Calculated properties

DD-PBE0 on r2SCAN geometries gives an extra Ru atom in amorphous SiO2 with one OH group per six Si (total charge +1, sample mean over the set of cells) (remark: not checked against measurements; the glass is a bond-switching model; an electronic state is unsure) an overall barrier to travel 10 Å from the most stable position of 1.20 eV. PBEsol on r2SCAN geometries predicts that a single interstitial Zn atom in a-ZrO2 (total charge +2, sample mean over the set of cells) (remark: not checked against measurements; a learned potential made the glass) has an overall barrier to travel 10 Å from the most stable position of 2.63 eV. HSE06 on r2SCAN geometries gives a single interstitial V atom in a-SiO2 (total charge +1, sample mean over the set of cells) (remark: the same calculation in r2SCAN missed its lab check; a learned potential made the glass) an overall barrier to travel 10 Å from the most stable position of 0.76 eV. PBEsol on r2SCAN geometries gives a single interstitial Ru atom in a-La2O3 (total charge +2, sample mean over the set of cells) (remark: not checked against measurements; a learned potential made the glass; a lower path may be missing; a saddle is unconfirmed; may be too low, as a lower state was found; an electronic state is unsure) an overall barrier to travel 10 Å from the most stable position of 5.02 eV. PBEsol on r2SCAN geometries predicts that an extra La atom in hydrogenated amorphous silicon nitride (SiN:H) with 20% H (charge +1, mean over cells) (remark: not checked against measurements; the glass is a bond-switching model; a lower path may be missing; the guest binds to a flaw of the glass in some cells) has an overall barrier to travel 10 Å from the most stable position of 4.95 eV. HSE06 on r2SCAN geometries gives an extra Na atom in amorphous Si3N4 (charge +1, mean over cells) (remark: not checked against measurements; a learned potential made the glass; the guest binds to a flaw of the glass in some cells; a lower path may be missing) an overall barrier to travel 10 Å from the most stable position of 3.27 eV. HSE06 on r2SCAN geometries predicts that an interstitial Ru atom in porous organosilicate glass (SiCOH) with two methyls per three Si atoms (total charge 0, sample mean over the set of cells) (remark: not checked against measurements; the glass is a bond-switching model; charge or spin leaves the guest in some cells; an electronic state is unsure; a lower path may be missing; a saddle is unconfirmed) has an overall barrier to travel 10 Å from the most stable position of 3.86 eV. r2SCAN+rVV10 on r2SCAN geometries predicts that an extra Na atom in amorphous ZnSnO3 (charge +1, mean over cells) (remark: not checked against measurements; a learned potential made the glass) has an overall barrier to travel 10 Å from the most stable position of 1.95 eV. r2SCAN+rVV10 on r2SCAN geometries predicts that an extra Ir atom in organosilicate glass (SiCOH) with two methyl groups to three Si (charge 0, mean over cells) (remark: not checked against measurements; the glass is a bond-switching model; a saddle is unconfirmed; a lower path may be missing) has an overall barrier to travel 10 Å from the most stable position of 2.40 eV. DD-PBE0 on r2SCAN geometries gives a single interstitial Ru atom in a-ZrO2 (total charge +2, sample mean over the set of cells) (remark: not checked against measurements; a learned potential made the glass; an electronic state is unsure; a lower path may be missing) an overall barrier to travel 10 Å from the most stable position of 3.79 eV. PBEsol on r2SCAN geometries predicts that an extra Li atom in amorphous Nb2O5 (charge +1, mean over cells) (remark: not checked against measurements; a learned potential made the glass) has an overall barrier to travel 10 Å from the most stable position of 0.72 eV. DFT (r2SCAN) predicts that an extra Ru atom in amorphous In2O3 (charge +4, mean over cells) (remark: not checked against measurements; a learned potential made the glass; charge or spin leaves the guest in some cells; an electronic state is unsure; a saddle is unconfirmed; a lower path may be missing) has an overall barrier to travel 10 Å from the most stable position of 5.09 eV. DD-PBE0 on r2SCAN geometries gives a single interstitial Zn atom in a-In2O3 (total charge +2, sample mean over the set of cells) (remark: not checked against measurements; a learned potential made the glass; a lower path may be missing) an overall barrier to travel 10 Å from the most stable position of 1.93 eV. r2SCAN+rVV10 on r2SCAN geometries predicts that a single interstitial Sb atom in a-InGaZnO4 (total charge +5, sample mean over the set of cells) (remark: not checked against measurements; a learned potential made the glass; a saddle is unconfirmed; a lower path may be missing) has an overall barrier to travel 10 Å from the most stable position of 5.52 eV. HSE06 on r2SCAN geometries gives a single interstitial Ir atom in a-HfSiO4 (total charge 0, sample mean over the set of cells) (remark: not checked against measurements; a learned potential made the glass) an overall barrier to travel 10 Å from the most stable position of 2.19 eV. r2SCAN+rVV10 on r2SCAN geometries gives a single interstitial Mo atom in a-Nb2O5 (total charge 0, sample mean over the set of cells) (remark: not checked against measurements; a learned potential made the glass) an overall barrier to travel 10 Å from the most stable position of 2.64 eV. DFT (r2SCAN) gives interstitial Mo in a-C:H (36 at.% H) (total charge 0, sample mean over the set of cells) (remark: not checked against measurements; the glass is a bond-switching model; an electronic state is unsure; a lower path may be missing) an overall barrier to travel 10 Å from the most stable position of 4.39 eV. PBEsol on r2SCAN geometries gives a single Ba impurity in OSG (SiCOH) with a CH3/Si ratio of 1 (total charge +2, sample mean over the set of cells) (remark: not checked against measurements; the glass is a bond-switching model; a saddle is unconfirmed) an overall barrier to travel 10 Å from the most stable position of 1.34 eV. HSE06 on r2SCAN geometries gives a single interstitial Mg atom in a-SiO2 (total charge +2, sample mean over the set of cells) (remark: not checked against measurements; a learned potential made the glass) an overall barrier to travel 10 Å from the most stable position of 1.29 eV. DFT (r2SCAN) gives an extra K atom in amorphous SiBCN with 8% H (charge +1, mean over cells) (remark: not checked against measurements; the glass is a bond-switching model; the guest binds to a flaw of the glass in some cells) an overall barrier to travel 10 Å from the most stable position of 1.49 eV. r2SCAN+rVV10 on r2SCAN geometries predicts that one additional Cu atom in an amorphous borosilicate network with four B atoms per 15 Si atoms (total charge 0, sample mean over the set of cells) (remark: not checked against measurements; the glass is a bond-switching model) has an overall barrier to travel 10 Å from the most stable position of 0.44 eV. r2SCAN+rVV10 on r2SCAN geometries gives an extra Cu atom in amorphous ZnSnO3 (charge +2, mean over cells) (remark: not checked against measurements; a learned potential made the glass) an overall barrier to travel 10 Å from the most stable position of 1.72 eV. HSE06 on r2SCAN geometries predicts that a single interstitial Tl atom in a-InGaZnO4 (total charge +1, sample mean over the set of cells) (remark: not checked against measurements; a learned potential made the glass; charge or spin leaves the guest in some cells; an electronic state is unsure; a lower path may be missing) has an overall barrier to travel 10 Å from the most stable position of 2.54 eV. PBEsol on r2SCAN geometries predicts that a single interstitial Mo atom in a-SiO2 (total charge 0, sample mean over the set of cells) (remark: not checked against measurements; a learned potential made the glass; an electronic state is unsure) has an overall barrier to travel 10 Å from the most stable position of 2.25 eV. PBEsol on r2SCAN geometries gives an extra Na atom in porous organosilicate glass (SiCOH) with two methyl groups to three Si (charge +1, mean over cells) (remark: not checked against measurements; the glass is a bond-switching model; a saddle is unconfirmed) an overall barrier to travel 10 Å from the most stable position of 0.63 eV. HSE06 on r2SCAN geometries predicts that a single interstitial Cu atom in a-Hf2Si2O5N2 (total charge +1, sample mean over the set of cells) (remark: not checked against measurements; a learned potential made the glass) has an overall barrier to travel 10 Å from the most stable position of 1.49 eV. DFT (r2SCAN) predicts that a single interstitial K atom in a-Si2N2O (total charge +1, sample mean over the set of cells) (remark: not checked against measurements; a learned potential made the glass; the guest binds to a flaw of the glass in some cells) has an overall barrier to travel 10 Å from the most stable position of 5.16 eV. r2SCAN+rVV10 on r2SCAN geometries gives an extra Zn atom in borosilicate glass with four B to 15 Si (charge 0, mean over cells) (remark: not checked against measurements; the glass is a bond-switching model) an overall barrier to travel 10 Å from the most stable position of 0.96 eV. DFT (r2SCAN) gives an Cu atom dissolved interstitially in amorphous SiOCN with 11% H content (total charge 0, sample mean over the set of cells) (remark: not checked against measurements; the glass is a bond-switching model) an overall barrier to travel 10 Å from the most stable position of 1.79 eV. r2SCAN+rVV10 on r2SCAN geometries predicts that interstitial Cu in a-SiOₓ with stoichiometry parameter x = 1.5 (total charge +1, sample mean over the set of cells) (remark: not checked against measurements; the glass is a bond-switching model) has an overall barrier to travel 10 Å from the most stable position of 0.81 eV. PBEsol on r2SCAN geometries predicts that a single interstitial Co atom in a-Si2N2O (total charge 0, sample mean over the set of cells) (remark: not checked against measurements; a learned potential made the glass; charge or spin leaves the guest in some cells; an electronic state is unsure; the guest binds to a flaw of the glass in some cells) has an overall barrier to travel 10 Å from the most stable position of 2.61 eV. r2SCAN+rVV10 on r2SCAN geometries predicts that a single interstitial Cu atom in a-GeO2 (total charge +1, sample mean over the set of cells) (remark: not checked against measurements; a learned potential made the glass) has an overall barrier to travel 10 Å from the most stable position of 0.77 eV.